Computed values

LDA run on MnFe2 (space group P-3m1), -3% biaxial strain in the (0001) plane finished: strain normal to the (0001) plane = 1.633 %
PBEsol run on AlGa4InP6 (space group R3), +2% (0001) biaxial strain finished: strain normal to the (0001) plane = -0.839 %